DFT results

tantalum hafnium silicon zirconium oxide glass (Hf/(Ta+Hf+Si+Zr) = 0.13, Si/(Ta+Hf+Si+Zr) = 0.12, Zr/(Ta+Hf+Si+Zr) = 0.09) by r2SCAN with HSE06's shift (remark: a learned potential made the glass) → calculated Eg (Tauc) 4.78 eV, n (λ = 633 nm) 2.053
Se-Ge-Sb-As glass (29 at.% Ge, 24 at.% Sb and 17 at.% As, balance Se) by r2SCAN with HSE06's shift (remark: a learned potential made the glass; this method failed a lab check: Tauc gap, between like materials) → calculated Eg (Tauc) 0.535 eV
tin gallium zinc oxide glass (Ga/(Sn+Ga+Zn) = 0.32, Zn/(Sn+Ga+Zn) = 0.29) by DFT (r2SCAN) (remark: a learned potential made the glass) → static dielectric constant 14.7
Sb-S-As-Se glass (30 at.% S, 29 at.% As and 10 at.% Se, balance Sb) by r2SCAN+rVV10 (remark: a learned potential made the glass) → mass density (ρ) 4.591 g cm⁻³, Young's modulus (Y) 23.4 GPa, mean coordination number ⟨r⟩ 2.65, mean bond length 2.538 Å, ΔE_form -0.0667 eV atom⁻¹
amorphous La75Zr19Al6 oxide by r2SCAN with HSE06's shift (remark: a learned potential made the glass) → calculated Eg (Tauc) 5.15 eV, n (λ = 633 nm) 2.089
Se-Si glass (38 at.% Si, balance Se) by r2SCAN with HSE06's shift (remark: a learned potential made the glass; this method failed a lab check: Tauc gap, between like materials) → calculated Eg (Tauc) 2.51 eV
amorphous Si63N37 at 2.482 g/cm³ by r2SCAN+rVV10 (remark: a learned potential made the glass) → Young's modulus (Y) 157 GPa, mean coordination number ⟨r⟩ 3.59, mean bond length 1.998 Å, ΔE_form -0.540 eV atom⁻¹, pressure P -4.0 GPa
amorphous Al36Y34Zr30 oxide by DFT (r2SCAN) (remark: a learned potential made the glass) → static dielectric constant 16.2
amorphous La49Hf26Ba25 oxynitride with 13% N by DFT (r2SCAN) (remark: a learned potential made the glass) → static dielectric constant 20.3
SiSrON glass (35.8 at.% Si, 6.8 at.% Sr, 15.5 at.% O and 41.9 at.% N) by r2SCAN with HSE06's shift (remark: a learned potential made the glass) → calculated Eg (Tauc) 4.48 eV, n (λ = 633 nm) 1.886
amorphous Sb24Ge23In15Te38 by r2SCAN with HSE06's shift (remark: a learned potential made the glass; this method failed a lab check: Tauc gap, between like materials) → calculated Eg (Tauc) 0.240 eV
titanium hafnium aluminum oxide glass (Hf/(Ti+Hf+Al) = 0.35, Al/(Ti+Hf+Al) = 0.25) by r2SCAN with HSE06's shift (remark: a learned potential made the glass) → calculated Eg (Tauc) 4.27 eV, n (λ = 633 nm) 2.115